Computed values

a Si dangling bond (backed by three Si) near the interface of HfSiO4 on Si(001), 0.5 Å into the Si from interface 2, the lower (001) face of Si against HfSiO4, total charge 0, reaction: Si• + H2O → Si-OH + H by r2SCAN+rVV10 (remark: one path at one site in one model; the released atom ends up bonded, not free; an end point may not be fully relaxed; more than one step, with one saddle converged; not checked against measurements) => apparent activation energy relative to the separated neutral dangling bond and gas-phase H2O 0.42 eV